Q: What does r2SCAN give for Pd diffusion by exchange with a vacancy in TiSi2 (space group Cmcm) (on the Ti site, paired with a V_Ti, axes a < c < b) (remark: not checked against measurements)?
A: The solute–vacancy binding enthalpy at 0 K (positive when the pair is bound) is 0.18 eV.

Q: What does r2SCAN + T-matrix and Boltzmann transport give for Ti on B's site in cubic BAs (space group F-43m) (charge -1, 2 unpaired electrons, Ti relaxed off the site, like an interstitial beside a vacancy, no free-carrier scattering, 1e20 defects/cm³) (remark: this method missed its lab check on dopants that give free carriers; leaves out scattering by the defect's spin or reorientation)?
A: The lattice thermal conductivity reduction at 300 K is 94 % and the defect contribution to the thermal resistivity at 300 K is 10 m K/kW.

Q: What does HSE06 on r2SCAN geometries give for the metal atom (of those within 4 Å) whose 1s level changes most at an O vacancy (charge +2) in amorphous multicomponent oxide with In, Ga and Zn cations in a mole ratio of 3:1:2 (remark: such values missed their lab check; a learned potential made the glass; some sites include a lasting rearrangement of the glass)?
A: The mean absolute ⁶⁷Zn quadrupolar coupling constant C_Q over 12 sites where that atom is Zn is 34.7 MHz, the lowest absolute value of C_Q(⁶⁷Zn) across 12 Zn-occupied sites is 14.3 MHz, the ⁶⁷Zn NMR quadrupolar coupling magnitude abs(C_Q), highest of 12 Zn sites is 55.0 MHz, the 1σ scatter of absolute ⁶⁷Zn C_Q values over 12 sites occupied by Zn is 15.1 MHz and the size of the quadrupole coupling C_Q of ⁶⁷Zn, mean over the 6 sites where it's bonded to 4 O is 25.9 MHz.

Q: What does LC-ωPBE-D3(BJ)/SMD//B3LYP-D4 with no outer waters give for the aqueous conversion of [Y(C4H3O6)(H2O)6] (capped square antiprismatic, singlet, ligand bound by 1 alcohol O and 2 carboxyl O, protonated at alcohol O) to [Y(C4H3O6)(H2O)5] (dodecahedral, singlet, ligand bound by 1 alcohol O and 2 carboxyl O, protonated at alcohol O) (balanced by liquid water; ligand, in any protonation state: L-tartrate) (remark: not checked against measurements)?
A: The standard Gibbs energy change at 25 °C is -15.6 kJ/mol.

Task: estimate the LAK on r2SCAN geometries result for an H atom (of a hydroxyl; nearest O at 1.025 and 1.43 Å; its O has In at 2.04 Å (which has 6 O), In at 2.10 Å (6 O)) at interstitial H (charge -1; as a hydroxyl; nearest metals Zn at 2.5 Å, In at 2.5 Å, In at 2.7 Å, In at 2.8 Å and In at 3.0 Å) in amorphous multicomponent oxide with In, Ga and Zn cations in a mole ratio of 4:1:1 (remark: such values missed their lab check, which had only other elements; a learned potential made the glass; metals trap two of the electrons, and in HSE06 such forms are almost never as stable as charge +1; includes a lasting rearrangement of the glass).
Answer: ²H QCC (C_Q) 0.134 MHz and EFG tensor asymmetry 0.09

Task: estimate the r2SCAN+rVV10 result for the antipolar Pbca phase of HfO2 with Sc and Mo substituted on 12.5% and 6.25% of the cation sites, respectively (stress-free, Hf26Sc4Mo2O64 SQS supercell, one configuration).
Answer: CN_eff(Sc) 6.7, average bond distance of Sc to its bonded neighbors 2.159 angstrom, CN_eff(Hf) 6.7, average bond distance of Hf to its bonded neighbors 2.128 angstrom, CN_eff(Mo) 6.0 and average bond distance of Mo to its bonded neighbors 1.953 angstrom

Task: estimate the PBEsol result for Zn+Sn co-substituted rocksalt AlN (cation-site fractions: 8.33% Zn, 8.33% Sn) (stress-free, Al40Zn4Sn4N48 SQS supercell, one configuration) (remark: not checked against measurements).
Answer: lattice constant a 4.126 angstrom

Task: estimate the rev-vdW-DF2 result for Ni(cyclo[C(CHCH3)CHCHCHCH]) adsorbed on Al-terminated Ni2Al3(10-11).
Answer: total net Bader charge summed over the adsorbate atoms -2.48 e, work function shift on adsorption at 1 adsorbate per 1.21 nm² -0.23 eV and upper end of the adsorbate's harmonic vibrational spectrum 3151 cm^-1

Task: estimate the r2SCAN ΔSCF on HSE06 geometries result for an In atom (bonded to 3 O at 2.15 to 2.45 Å; 1.6 Å from the defect's centre; 0.5 Å into the amorphous In3GaZn2O8 from the interface) at an O vacancy (charge 0; 0.7 Å into the amorphous In3GaZn2O8 from the interface) in a stack of amorphous HfO2/amorphous In3GaZn2O8 heterostructure (remark: atoms' shifts narrowly missed their lab check; one small model of the interface).
Answer: In 3d BE shift vs. the same atom without the defect -0.56 eV

Task: estimate the HSE06 on r2SCAN geometries result for a Zn atom (bonded to 4 O; 3.33 Å from the defect) at an O vacancy with one H 4.2 Å away (charge -1; as H on metal; the missing O was bonded to 2 In, 1 Ga and 1 Zn; the metals nearest to the vacant site are In at 1.6 Å, In at 2.0 Å, Zn at 2.2 Å, Ga at 3.3 Å and Ga at 3.4 Å) in amorphous form of InGaZnO4 (remark: such values missed their lab check; a learned potential made the glass; metals trap two of the electrons, and in HSE06 such forms are almost never as stable as charge +1).
Answer: zinc-67 quadrupolar coupling C_Q 19.0 MHz

Task: estimate the ωB97M-V/C-PCM//B3LYP-D4 result for the reaction of H2O2 with YF2(H2O)–OY(OH)2(H2O) (model compound for Y2O3) in water that cleaves the Y–O linkage but not the reagent's O–O bond (3 further explicit waters, etchant at 1 mol/L, a second alternative to the lowest path found, a path on which the metal first binds the new group) (remark: this method missed its lab check; the metal has fewer neighbors than in many solids, so may react far more easily than its film; the metal may hold too few waters; ωB97M-V's barriers on metals are below measured ones; forms with a further bridge, which can be much lower, were left out).
Answer: overall free-energy barrier ΔG‡ (25 °C, largest climb from the reactants or any earlier minimum) 87.3 kJ/mol

Q: What does PBEsol give for an individual silver atom adsorbed on the (111) surface of rhodium under an equibiaxial compressive strain of 1.5%?
A: The nearest-neighbour distance to Rh at the preferred adsorption site is 2.68 angstrom, the vertical adatom height in the most favourable adsorption site, referenced to the clean surface's outermost atom is 2.19 angstrom, the net Bader charge at the lowest-energy adsorption site is 0.13 e, the unsigned Hirshfeld spin moment of the adatom in its ground-state adsorption site is 0.00 μ_B and the E(hcp) − E(fcc) is 0.026 eV.

Task: estimate the TASK result for the near-interface C_Si centre for SiO2 on the polar faces of 4H-SiC, interface model 3 (SiO2/4H-SiC(0001) (Si-face), interface 1, depth 0.8 Å in the 4H-SiC, coordinated by 3 C + 1 O) (remark: one site in one model; one charge is only metastable; the same calculation in HSE06 missed its lab check).
Answer: +1/0 trap level above the valence band edge of 4H-SiC -0.23 eV

Task: estimate the rev-vdW-DF2 result for an ordered monolayer of C6H6O (R-OH → RO* + H*, R = phenyl, H* on a surface anion) on clean rutile TiO2(110) (remark: not checked against measurements; sensitive to the slab's thickness; a small difference, which magnifies errors).
Answer: differential reaction energy per molecule from 2.61 to 3.49 molecules/nm² (negative = favorable) -1.3 eV

Task: estimate the r2SCAN on HSE06 geometries result for Sc on Hf's site in monoclinic HfO2 (space group P21/c) (charge +1, spin 1, about C1 symmetry, nucleus: Sc with 7 O at 2.11 to 2.21 Å, part of the defect, 2.16 Å from the atom with the most spin) (remark: transition-metal guests' couplings missed their lab check; a lower, rearranged state exists).
Answer: a_iso(⁴⁵Sc) -13.7 MHz and anisotropic hyperfine constant b of ⁴⁵Sc (A∥ = a + 2b) 0.41 MHz

Task: estimate the r2SCAN result for Cd migration by the vacancy mechanism in NbAl3 (space group I4/mmm) (on Al's site, paired with a vacancy of Al, rich limits set by the pure elements or spontaneous vacancies, ignoring other compounds) (remark: this method missed its lab check; diffusion in real samples may be far faster).
Answer: activation energy of diffusion with equilibrium vacancies, Nb-rich 2.88 eV and activation energy of diffusion with equilibrium vacancies, Al-rich 3.52 eV